{"formula": "orthorhombic Ta3Mo5", "sg": "Fmmm, no. 69", "case": "on the lattice of W3Mo5", "xc": "PBEsol", "computed band gap [eV]": 0.0}
{"formula": "NaHgSbS4", "sg": "I-4", "xc": "r2SCAN+SOC", "energy of formation [eV per atom]": -0.5}
{"formula": "tetragonal Fr2CdH4", "sg": "I4/mmm, no. 139", "case": "+5.4% shear strain between [001] and [110]", "xc": "PBEsol", "remark": "doubtful: two programs disagree under PBEsol", "lowest optical phonon at the zone centre (negative if imaginary) [cm⁻¹]": -59.13}
{"formula": "tetragonal CaZnIn5", "sg": "P4/mmm, no. 123", "xc": "HSE06", "computed band gap [eV]": 0.0}
{"formula": "rhombohedral Y6BiO12", "sg": "R-3, no. 148", "case": "-1.6% uniaxial strain along [0001]", "xc": "MACE-MPA-0 (machine-learned potential)", "volume [Å³ per atom]": 14}
{"formula": "monoclinic BeCd3SeTe3", "sg": "Cm, no. 8", "case": "on the lattice of BeZn3SeTe3", "xc": "r2SCAN", "mean electronic relative permittivity": 7.426, "long-wavelength refractive index (mean over directions)": 2.725}
{"formula": "orthorhombic Mg4YSc3Ir2", "sg": "Amm2, no. 38", "case": "-0.75% biaxial strain in the (010) plane", "xc": "MS-B86bl", "energy relative to the unstrained cell [meV/atom]": 0.607, "mean in-plane stress, positive in tension [GPa]": -0.553}
{"formula": "orthorhombic ZrGeO4", "sg": "Cmmm, no. 65", "case": "+0.75% biaxial strain in the (001) plane", "xc": "PBEsol", "lowest optical phonon at the zone centre (negative if imaginary) [cm⁻¹]": 131.9}
{"formula": "IrSb", "sg": "P63/mmc", "case": "+3.6% uniaxial strain along [1-100], other dimensions held", "xc": "PBEsol", "density of states within about 0.2 eV of the Fermi level [states/eV per atom]": 0.526, "mean Fermi velocity [10⁵ m/s]": 6.909, "energy relative to the unstrained cell [meV/atom]": 17.88, "uniaxial stress, positive in tension [GPa]": 7.979}
{"formula": "tetragonal PdNiCuGa", "sg": "I-4m2, no. 119", "xc": "LDA", "energy of formation [eV per atom]": -0.4}
{"formula": "CsKTe", "sg": "F-43m", "xc": "PBEsol", "remark": "doubtful", "hole mass (harmonic mean over directions) [m_e]": 1.943}
{"formula": "15R-ZnS", "case": "+1.5% biaxial strain in the (0001) plane", "xc": "r2SCAN", "density [g/cm³]": 4.045, "mean distance to the nearest neighbour [Å]": 2.342, "shortest distance from S to its first shell of neighbours [Å]": 2.339, "longest distance from S to its first shell of neighbours [Å]": 2.354, "strain normal to the (0001) plane [%]": -0.877, "experimental value": "unstrained ZnS (α, P63mc): density 3.98 g/cm³ (300 K)"}